Computed values

* La₄RhAg₃ (Pmm2): DFT (r2SCAN) lowest optical phonon frequency at Γ (imaginary shown as negative) 23.59 cm-1